Computed values

When Al₄Cu₂Co in C2/m is calculated with BEEF-vdW, the density of states within about 0.4 eV of the Fermi level is 0.541 states/eV per atom. When Gd substituting for Mo (12-fold site) in Mo3B2 in P4/mbm (1 in 18) is calculated with hybrid DFT (HSE06), the density of states within about 0.4 eV of the Fermi level is 0.410 states/eV per atom, the spin polarisation near the Fermi level is -0.90 %, the net spin moment of the cell is 7.174 μB and the largest spin moment on one atom is 7.038 μB. When indium on the gold site (5-fold site) in Au₃PdLa₂Ge₄ in P4mm (1 of 12 replaced) is calculated with DFT (r2SCAN), the density of states within about 0.4 eV of the Fermi level is 0.356 states/eV per atom. We ran DFT (PBEsol) on gallium on the aluminum site in AlTi₃ in Pm-3n (1 of 8 replaced) and found that its density of states within about 0.4 eV of the Fermi level is 1.387 states/eV per atom.